Simulation summary

| Compound | Space group | Case | Functional | Remark | Result |
|---|---|---|---|---|---|
| LaScTiIr2 | I-4m2 | (100) facet, t_film = 8.5 Å | vdW-DF | - | average DOS within approximately ±0.2 eV of the Fermi level 0.956 states/eV per atom |
| CdZnO2 | Cmc21 | - | r²SCAN+D3(BJ) | - | theoretical smallest direct gap 0.473 eV |
| CoAl3 | P42/mnm | - | GGA-PBEsol | - | average DOS within approximately ±0.4 eV of the Fermi level 0.309 states/eV per atom; VRH shear modulus G 79.25 GPa; Hill-averaged Young's modulus 194.4 GPa; single-crystal elastic constant C11 239.9 GPa; single-crystal elastic constant C12 61.12 GPa; single-crystal elastic constant C13 80.02 GPa |
| Sc2Mn2CSi2 | I4/mmm | niobium at the scandium position, 1 of 10 replaced | r²SCAN | - | spin polarization near the Fermi level 2.53 % |
| RbCd4P2As | R-3m | - | MACE-MPA-0 (machine-learned potential) | - | bulk modulus B 37 GPa |
| Ti3CuAg2Al9 | R3 | - | EAM (force field) | - | V/N 19 A^3/atom |
| stannite-type Cu2ZnGeSe4 | - | arsenic at the selenium position, 1 of 16 replaced | r²SCAN | - | energy of substitution 0.9 eV |
| BaIrIn2 | Cmcm | (001) facet, t_film = 8.1 Å | r²SCAN | - | work function Φ 3.5 eV |
| K3F2Br | Immm | (100) facet, t_film = 10.7 Å | HSEsol | - | theoretical smallest direct gap 4.614 eV |
| V-phase Sc2AlSi2 | - | germanium at the aluminum position, 1 of 6 replaced | r²SCAN | - | cell length a 6.595 angstrom; lattice parameter c 3.989 angstrom; mean dopant-site bond length (CN = 4) 2.659 angstrom; ΔV/V (per-atom volumes) 0.120 % |
| ordered Cs0.5Rb0.5CdP | P-3m1 | (11-20) facet, t_film = 8.8 Å | r²SCAN | - | surface energy σ 0.4 J m⁻² |
| Nb2Pd2Pt | Cmcm | - | GGA-PBEsol | - | ΔHf -0.4 eV per atom |
| ordered GaP0.5As0.5 | - | (010) thin film, film thickness ca. 14 Å, Miller–Bravais indices {11-20} in the hexagonal parent, Sb substitution at the outermost As positions | HSE | - | ionisation energy 5.2 eV |
| In5AlP6 | Pmm2 | neutral vacant phosphorus site (site 3 of 4), 24-atom cell, chemical potentials of the pure elements | SCAN+rVV10 | doubtful: it includes the strain energy of another functional's geometry | formation energy 2.8 eV |
| Sb6Se2Te7 | P1 | Sn substituting for Sb (site 6 of 6), 1 in 12 | rVV10 | - | cell length a 4.304 angstrom; unit-cell edge length b 10.47 angstrom; lattice parameter c 11.46 angstrom; mean dopant-site bond length (CN = 6) 3.149 angstrom; ΔV/V (per-atom volumes) -0.224 % |
| BaH4O2Br2 | C2/c | N substituting for O, 1 in 16 | SevenNet-l3i5 (machine-learned potential) | - | energy of substitution 4.0 eV |
| Sr5IrSnN2 | P4/mmm | neutral Ir-on-Sn antisite, 36-atom cell, from the pure elements | GGA-PBEsol | not the ground state | formation energy 3.0 eV |
| CrBO4 | I-4 | - | GGA-PBEsol | - | total magnetic moment per atom 0.2 μB per atom |
| PbCdSn2Se4 | Pmmm | neutral vacant tin site, 32-atom cell, chemical potentials of the pure elements | GGA-PBEsol | doubtful | formation energy 0.8 eV |
| TiCu3Al2 | P63/mmc | (10-10) facet, t_film = 3.5 Å | DFT-LDA | - | average DOS within approximately ±0.2 eV of the Fermi level 0.801 states/eV per atom |
| SrVSbO6 | Cm | - | WC | doubtful | hole effective mass (harmonic mean over directions) 2.440 mₑ |
| Cs3K2AuAs2 | R-3m | (11-20) facet, t_film = 14.9 Å | N12 | doubtful: it includes the strain energy of another functional's geometry | surface energy σ 0.2 J m⁻² |
| ordered Sn0.4Si0.2Ge0.4 | Cm | - | GGA-PBEsol | - | ΔHf 0.1 eV per atom |
| Sc5Sb4Se | Immm | (010) facet, t_film = 8.6 Å | SOGGA | doubtful: it includes the strain energy of another functional's geometry | surface energy σ 0.7 J m⁻² |
| CsNa2CuS2 | I4/mmm | (100) surface, 4.9 Å film | GGA-PBEsol | - | ionisation energy 3.3 eV |
| SnGe4Si | I-4m2 | (100) facet, d_slab = 4.1 Å, hydrogen termination | WC | - | electron affinity χ 3.1 eV |
| Hf2ZrS4Se2 | P-3m1 | neutral zirconium antisite on the hafnium site, 36-atom cell, chemical potentials of the pure elements | OFR2 | doubtful: it includes the strain energy of another functional's geometry | formation energy 0.0 eV |
| ordered Mg0.5Zn0.5Se | I-42d | (110) facet, t_film = 6.2 Å | GGA-PBEsol | - | electron affinity χ 3.5 eV |
| Zr2Ag3 | P4/nmm | (100) facet, t_film = 7.0 Å | r²SCAN+D3(BJ)-ATM | - | surface energy σ 1.9 J m⁻² |
| LaPdGaAl | R3m | Tl substituting for Ga, 1 in 8 | r²SCAN | - | energy of substitution 0.9 eV |
| GdCr2Si2 | I4/mmm | (100) facet, t_film = 5.7 Å | GGA-PBEsol | doubtful | average DOS within approximately ±0.2 eV of the Fermi level 0.771 states/eV per atom; spin polarization near the Fermi level -5.18 %; largest single-site spin moment (m_max) 7.016 μB |
| InB3N4 | P3m1 | neutral vacant boron site (site 2 of 3), 32-atom cell, chemical potentials of the pure elements | optB88-vdW | doubtful: it includes the strain energy of another functional's geometry | formation energy 6.0 eV |